DFT results

ωB97M-V/SMD//B3LYP-D4 with no outer waters run on [SnCl(OH)2]⁻(aq), trigonal-pyramidal geometry, singlet state finished: Wiberg bond order from Sn to Cl = 0.55, lowest Wiberg bond order from Sn to hydroxide = 0.59, highest Wiberg bond order from Sn to hydroxide = 0.61